Computed values

Ti3Pd3Ge2Si in P-62m
functional: r2SCAN meta-GGA
remark: doubtful: the average over energy may be far from the value at the Fermi level itself, and can even change the other way
D(E) averaged from about 0.4 eV below to about 0.4 eV above EF: 0.589 states/eV per atom

Hf2SnSe6, Pb substitutional on Sn in a sheet, substituted fraction x = 1/4
functional: r2SCAN meta-GGA
CBM depth below vacuum: 6.02 eV

ordered Sn0.5Ge0.5S0.25Te0.75 in #160, neutral Te vacancy (next to 6 Ge), 32-site supercell, all Δμ = 0 relative to the elemental phases
functional: SevenNet-l3i5 (machine-learned potential)
defect formation enthalpy ΔHf: 1.95 eV

Ca2RhPdSn4 in #38, neutral Sn-on-Pd antisite defect, cell size N_atoms = 32
functional: MS-PBEl
D(E) averaged from about 0.4 eV below to about 0.4 eV above EF: 0.378 states/eV per atom

BaCa2P2(10-11) in #164, 3.6 Å thick layer
functional: r²SCAN+D3(BJ)-ATM+SOC
remark: doubtful: it includes the strain energy of another functional's geometry
surface energy: 0.62 J/m²

BaPbAl4O8 in #6
functional: r2SCAN meta-GGA
V/N: 14.6 A^3/atom

1T-vanadium(IV) selenide, Ag substitutional on vanadium, substituted fraction x = 1/9
functional: PBEsol+DMFT
maximum long-time d-shell magnetic moment in the paramagnetic phase: 0.813 μ_B
largest equal-time local magnetic moment of any d shell: 2.043 μ_B

Sb6S4Se2Te3 in Cm
functional: DFT-LDA
remark: doubtful: the gap is so narrow that the bands may be inverted
reciprocal of the direction-averaged inverse hole effective mass: 0.400 m₀

A15 Nb3Au, Sb substitutional on Nb, dopant: Sb, 8.33%
functional: HSEsol
D(E) averaged from about 0.4 eV below to about 0.4 eV above EF: 0.738 states/eV per atom

ordered W0.5Mo0.5S0.5Se1.5 in #11, sheet, 2-layer
functional: r²SCAN+D3(BJ)
VBM depth below vacuum: 5.05 eV

AgAsS in #62, Bi substitutional on As, substituted fraction x = 1/8
functional: DFT-LDA
remark: doubtful: it includes the strain energy of another functional's geometry
ΔE_sub: 0.20 eV

Ca4In2O(001) in #141, 13.7 Å thick layer
functional: r2SCAN meta-GGA
surface energy: 0.78 J/m²

CdZn5S5Se in #146
functional: HSE06 hybrid DFT
calculated largest gap near EF: 2.992 eV
calculated E_LUMO − E_HOMO: 2.992 eV

CaZn4Si3 in #123, neutral Zn-on-Si antisite defect (5-fold site), 32-site supercell, all Δμ = 0 relative to the elemental phases
functional: GGA-PBEsol
defect formation enthalpy ΔHf: -0.01 eV

2H-TaSe2 in P63/mmc, Al substituting for Ta, 1 in 8
functional: HSE06+D3(BJ)
remark: doubtful: the cells may differ in a second way, such as a distortion that only some of them made, so their differences needn't come from the stated change
D(E) averaged from about 0.4 eV below to about 0.4 eV above EF: 0.307 states/eV per atom

CaMgAu2 in #166
functional: BLYP
remark: doubtful: it includes the strain energy of another functional's geometry
enthalpy of formation: -0.81 eV per atom

Zr2AlC in R-3m, neutral Zr vacancy, 28-atom cell, from the pure elements
functional: GGA-PBEsol
defect formation enthalpy ΔHf: 5.51 eV

HgZn2Te3 in #44
functional: GGA-PBEsol
me*: 0.04 m₀

perovskite strontium hafnium sulfide(100), 14.1 Å thick layer
functional: r²SCAN+D3(BJ)+SOC
surface energy: 0.82 J/m²

Cu2P(100) in #129, 10.9 Å thick layer
functional: vdW-DF-C09
D(E) averaged from about 0.2 eV below to about 0.2 eV above EF: 0.346 states/eV per atom

UMnO4 in Imma, neutral Mn vacancy, 24-atom cell
functional: PBEsol+U+SOC
total spin moment per cell: 12.96 μ_B
maximum site-projected spin moment: 4.194 μ_B
magnitude of the largest atomic orbital magnetic moment: 0.151 μ_B

LiPdH in P4/mmm, (110) surface, 15.6 Å film
functional: r²SCAN-L
D(E) averaged from about 0.2 eV below to about 0.2 eV above EF: 0.152 states/eV per atom

Zr4CoNi in #97
functional: HSE06 hybrid DFT
calculated energy gap: 0.00 eV

IrPtGe2 in #11, neutral Ge vacancy (6-fold site), cell size N_atoms = 32
functional: r2SCAN meta-GGA
D(E) averaged from about 0.4 eV below to about 0.4 eV above EF: 0.310 states/eV per atom